First-principles data

Within a dielectric-dependent hybrid+SOC, a β-(AlₓGa₁₋ₓ)₂O₃ (x = 0.125)/β-(AlₓGa₁₋ₓ)₂O₃ (x = 0.625) heterostructure (substrate: β-Al₁.₅Ga₀.₅O₃(010)) is found to have a conduction-band edge of β-Al₁.₂₅Ga₀.₇₅O₃ above that of β-Al₀.₂₅Ga₁.₇₅O₃ of 1.148 eV, a calculated band gap of β-Al₀.₂₅Ga₁.₇₅O₃ of 5.528 eV and a calculated band gap of β-Al₁.₂₅Ga₀.₇₅O₃ of 6.810 eV.

Within a dielectric-dependent hybrid+SOC, an YLuO₃/PbZrₓSn₁₋ₓO₃ (x = 0.75) heterostructure (substrate: YLuO₃(001)) (remark: this method failed a lab check: barrier for electrons) is found to have a conduction-band edge of PbZr₀.₇₅Sn₀.₂₅O₃ above that of YLuO₃ of -2.601 eV.

an AlAs₀.₁₈₇₅P₀.₂₅Sb₀.₅₆₂₅/InₓAl₁₋ₓP (x = 0.9375) heterostructure (substrate: InP(001)) was studied in HSE06+SOC, where its conduction-band edge of In₀.₉₃₇₅Al₀.₀₆₂₅P above that of AlAs₀.₁₈₇₅P₀.₂₅Sb₀.₅₆₂₅ equals -0.409 eV, its valence-band edge of AlAs₀.₁₈₇₅P₀.₂₅Sb₀.₅₆₂₅ above that of In₀.₉₃₇₅Al₀.₀₆₂₅P equals 0.455 eV, its calculated band gap of AlAs₀.₁₈₇₅P₀.₂₅Sb₀.₅₆₂₅ equals 1.437 eV and its calculated band gap of In₀.₉₃₇₅Al₀.₀₆₂₅P equals 1.483 eV.

Within HSE06+SOC, an InₓAl₁₋ₓP (x = 0.125)/GaAs₁₋ₓPₓ (x = 0.3125) heterostructure (substrate: GaAs(001)) is found to have a conduction-band edge of GaAs₀.₆₈₇₅P₀.₃₁₂₅ above that of In₀.₁₂₅Al₀.₈₇₅P of 0.357 eV, a valence-band edge of In₀.₁₂₅Al₀.₈₇₅P above that of GaAs₀.₆₈₇₅P₀.₃₁₂₅ of -0.756 eV, a calculated band gap of In₀.₁₂₅Al₀.₈₇₅P of 1.949 eV and a calculated band gap of GaAs₀.₆₈₇₅P₀.₃₁₂₅ of 1.550 eV.

Within HSE06+SOC, an AlₓGa₁₋ₓN (x = 0.5)/AlₓGa₁₋ₓN (x = 0.25) heterostructure (substrate: AlN(0001)) is found to have a conduction-band edge of Al₀.₂₅Ga₀.₇₅N above that of Al₀.₅Ga₀.₅N of -0.312 eV, a calculated band gap of Al₀.₅Ga₀.₅N of 4.367 eV and a calculated band gap of Al₀.₂₅Ga₀.₇₅N of 3.856 eV.

Within a dielectric-dependent hybrid+SOC, a PbTiO₃/KNbO₃ heterostructure (substrate: NdScO₃(001)) (remark: this method failed a lab check: barrier for electrons) is found to have a conduction-band edge of KNbO₃ above that of PbTiO₃ of -0.456 eV.

Within HSE06+SOC, a HgₓCd₁₋ₓSe (x = 0.125)/Hg₀.₁₈₇₅Zn₀.₈₁₂₅Se₀.₈₁₂₅Te₀.₁₈₇₅ heterostructure (substrate: Hg₀.₁₈₇₅Mg₀.₈₁₂₅Se(001)) is found to have a conduction-band edge of Hg₀.₁₈₇₅Zn₀.₈₁₂₅Se₀.₈₁₂₅Te₀.₁₈₇₅ above that of Hg₀.₁₂₅Cd₀.₈₇₅Se of 0.467 eV, a valence-band edge of Hg₀.₁₂₅Cd₀.₈₇₅Se above that of Hg₀.₁₈₇₅Zn₀.₈₁₂₅Se₀.₈₁₂₅Te₀.₁₈₇₅ of -0.224 eV, a calculated band gap of Hg₀.₁₂₅Cd₀.₈₇₅Se of 1.097 eV and a calculated band gap of Hg₀.₁₈₇₅Zn₀.₈₁₂₅Se₀.₈₁₂₅Te₀.₁₈₇₅ of 1.340 eV.

Within a dielectric-dependent hybrid+SOC, a KNbO₃/LaₓY₁₋ₓInO₃ (x = 0.5) heterostructure (substrate: La₀.₅Y₀.₅InO₃(001)) (remark: this method failed a lab check: barrier for electrons) is found to have a conduction-band edge of La₀.₅Y₀.₅InO₃ above that of KNbO₃ of 1.783 eV.

Within a dielectric-dependent hybrid+SOC, a BaHfₓTi₁₋ₓO₃ (x = 0.75)/BaₓPb₁₋ₓSnO₃ (x = 0.5) heterostructure (substrate: Ba₀.₅Pb₀.₅SnO₃(001)) (remark: this method failed a lab check: barrier for electrons) is found to have a conduction-band edge of Ba₀.₅Pb₀.₅SnO₃ above that of BaHf₀.₇₅Ti₀.₂₅O₃ of -1.402 eV.

Within a dielectric-dependent hybrid+SOC, a BaTiO₃/SrTiO₃ heterostructure (substrate: SrTiO₃(001)) (remark: this method failed a lab check: barrier for electrons) is found to have a conduction-band edge of SrTiO₃ above that of BaTiO₃ of 0.174 eV.

Within a dielectric-dependent hybrid+SOC, CaHfO3/Ba0.5Pb0.5SnO3 on CaHfO3(001) (remark: this method failed a lab check: barrier for electrons) is found to have a conduction-band edge of Ba₀.₅Pb₀.₅SnO₃ above that of CaHfO₃ of -3.002 eV.

an In₀.₆₂₅Al₀.₂₅Ga₀.₁₂₅As/InₓGa₁₋ₓAs (x = 0.625) heterostructure (substrate: InAs₀.₀₆₂₅P₀.₉₃₇₅(110)) was studied in HSE06+SOC, where its conduction-band edge of In₀.₆₂₅Ga₀.₃₇₅As above that of In₀.₆₂₅Al₀.₂₅Ga₀.₁₂₅As equals -0.267 eV, its valence-band edge of In₀.₆₂₅Al₀.₂₅Ga₀.₁₂₅As above that of In₀.₆₂₅Ga₀.₃₇₅As equals -0.125 eV, its calculated band gap of In₀.₆₂₅Al₀.₂₅Ga₀.₁₂₅As equals 0.936 eV and its calculated band gap of In₀.₆₂₅Ga₀.₃₇₅As equals 0.543 eV.

Within HSE06+SOC, an InₓGa₁₋ₓP (x = 0.5625)/InP heterostructure (substrate: In₀.₂₅Ga₀.₇₅As(001)) is found to have a conduction-band edge of InP above that of In₀.₅₆₂₅Ga₀.₄₃₇₅P of -0.216 eV, a valence-band edge of In₀.₅₆₂₅Ga₀.₄₃₇₅P above that of InP of -0.032 eV, a calculated band gap of In₀.₅₆₂₅Ga₀.₄₃₇₅P of 1.661 eV and a calculated band gap of InP of 1.413 eV.

Within HSE06+SOC, an InₓAl₁₋ₓAs (x = 0.9375)/Hg₀.₅Mg₀.₅S₀.₂₅Se₀.₄₃₇₅Te₀.₃₁₂₅ heterostructure (substrate: GaSb(110)) (remark: this method failed a lab check: barrier for electrons) is found to have a conduction-band edge of Hg₀.₅Mg₀.₅S₀.₂₅Se₀.₄₃₇₅Te₀.₃₁₂₅ above that of In₀.₉₃₇₅Al₀.₀₆₂₅As of 0.295 eV.

Within HSE06+SOC, AlAs/GaP0.625Sb0.375 on GaAs(001) is found to have a conduction-band edge of GaP₀.₆₂₅Sb₀.₃₇₅ above that of AlAs of 0.276 eV, a valence-band edge of AlAs above that of GaP₀.₆₂₅Sb₀.₃₇₅ of -0.864 eV, a calculated band gap of AlAs of 1.971 eV and a calculated band gap of GaP₀.₆₂₅Sb₀.₃₇₅ of 1.383 eV.

Within HSE06+SOC, a Si₁₋ₓGeₓ (x = 0.625)/Si₁₋ₓSnₓ (x = 0.09375) heterostructure (substrate: Si(001)) is found to have a conduction-band edge of Si₀.₉₀₆₂₅Sn₀.₀₉₃₇₅ above that of Si₀.₃₇₅Ge₀.₆₂₅ of -0.261 eV, a calculated band gap of Si₀.₃₇₅Ge₀.₆₂₅ of 0.693 eV and a calculated band gap of Si₀.₉₀₆₂₅Sn₀.₀₉₃₇₅ of 0.693 eV.

Within HSE06+SOC, a Si₀.₇₁₈₇₅Ge₀.₂₅Sn₀.₀₃₁₂₅/Si₁₋ₓGeₓ (x = 0.5) heterostructure (substrate: Si₀.₅Ge₀.₅(001)) is found to have a conduction-band edge of Si₀.₅Ge₀.₅ above that of Si₀.₇₁₈₇₅Ge₀.₂₅Sn₀.₀₃₁₂₅ of 0.165 eV, a valence-band edge of Si₀.₇₁₈₇₅Ge₀.₂₅Sn₀.₀₃₁₂₅ above that of Si₀.₅Ge₀.₅ of -0.113 eV, a calculated band gap of Si₀.₇₁₈₇₅Ge₀.₂₅Sn₀.₀₃₁₂₅ of 0.917 eV and a calculated band gap of Si₀.₅Ge₀.₅ of 0.968 eV.

Within HSE06+SOC, an AlAs₁₋ₓPₓ (x = 0.5625)/GaAs₁₋ₓPₓ (x = 0.375) heterostructure (substrate: AlAs₀.₄₃₇₅P₀.₅₆₂₅(001)) is found to have a conduction-band edge of GaAs₀.₆₂₅P₀.₃₇₅ above that of AlAs₀.₄₃₇₅P₀.₅₆₂₅ of 0.472 eV, a valence-band edge of AlAs₀.₄₃₇₅P₀.₅₆₂₅ above that of GaAs₀.₆₂₅P₀.₃₇₅ of -0.698 eV, a calculated band gap of AlAs₀.₄₃₇₅P₀.₅₆₂₅ of 2.062 eV and a calculated band gap of GaAs₀.₆₂₅P₀.₃₇₅ of 1.836 eV.

an AlAs₁₋ₓSbₓ (x = 0.3125)/InₓGa₁₋ₓAs (x = 0.625) heterostructure (substrate: InP(001)) was studied in HSE06+SOC, where its conduction-band edge of In₀.₆₂₅Ga₀.₃₇₅As above that of AlAs₀.₆₈₇₅Sb₀.₃₁₂₅ equals -0.858 eV, its valence-band edge of AlAs₀.₆₈₇₅Sb₀.₃₁₂₅ above that of In₀.₆₂₅Ga₀.₃₇₅As equals -0.129 eV, its calculated band gap of AlAs₀.₆₈₇₅Sb₀.₃₁₂₅ equals 1.523 eV and its calculated band gap of In₀.₆₂₅Ga₀.₃₇₅As equals 0.536 eV.

Al0.125Ga0.875N/In0.125Ga0.875N on GaN(10−10) was studied in HSE06+SOC, where its conduction-band edge of In₀.₁₂₅Ga₀.₈₇₅N above that of Al₀.₁₂₅Ga₀.₈₇₅N equals -0.422 eV, its calculated band gap of Al₀.₁₂₅Ga₀.₈₇₅N equals 3.418 eV and its calculated band gap of In₀.₁₂₅Ga₀.₈₇₅N equals 2.769 eV.

Within HSE06+SOC, In0.0625Al0.75Ga0.1875Sb/Al0.375Ga0.625As0.0625Sb0.9375 on InAs(001) is found to have a conduction-band edge of Al₀.₃₇₅Ga₀.₆₂₅As₀.₀₆₂₅Sb₀.₉₃₇₅ above that of In₀.₀₆₂₅Al₀.₇₅Ga₀.₁₈₇₅Sb of -0.145 eV, a valence-band edge of In₀.₀₆₂₅Al₀.₇₅Ga₀.₁₈₇₅Sb above that of Al₀.₃₇₅Ga₀.₆₂₅As₀.₀₆₂₅Sb₀.₉₃₇₅ of -0.098 eV, a calculated band gap of In₀.₀₆₂₅Al₀.₇₅Ga₀.₁₈₇₅Sb of 1.280 eV and a calculated band gap of Al₀.₃₇₅Ga₀.₆₂₅As₀.₀₆₂₅Sb₀.₉₃₇₅ of 1.037 eV.

Within HSE06+SOC, Hg0.1875Mg0.8125S0.1875Se0.8125/CdS0.4375Se0.5625 on CdS0.4375Se0.5625(001) is found to have a conduction-band edge of CdS₀.₄₃₇₅Se₀.₅₆₂₅ above that of Hg₀.₁₈₇₅Mg₀.₈₁₂₅S₀.₁₈₇₅Se₀.₈₁₂₅ of -0.568 eV, a valence-band edge of Hg₀.₁₈₇₅Mg₀.₈₁₂₅S₀.₁₈₇₅Se₀.₈₁₂₅ above that of CdS₀.₄₃₇₅Se₀.₅₆₂₅ of -0.248 eV, a calculated band gap of Hg₀.₁₈₇₅Mg₀.₈₁₂₅S₀.₁₈₇₅Se₀.₈₁₂₅ of 2.457 eV and a calculated band gap of CdS₀.₄₃₇₅Se₀.₅₆₂₅ of 1.641 eV.

a SrₓPb₁₋ₓZrO₃ (x = 0.5)/BaSnO₃ heterostructure (substrate: BaSnO₃(001)) was studied in a dielectric-dependent hybrid+SOC (remark: this method failed a lab check: barrier for electrons), where its conduction-band edge of BaSnO₃ above that of Sr₀.₅Pb₀.₅ZrO₃ equals -2.539 eV.

Within a dielectric-dependent hybrid+SOC, a SrZrₓHf₁₋ₓO₃ (x = 0.25)/LaScO₃ heterostructure (substrate: SrZrO₃(001)) (remark: this method failed a lab check: barrier for electrons) is found to have a conduction-band edge of LaScO₃ above that of SrZr₀.₂₅Hf₀.₇₅O₃ of 0.333 eV.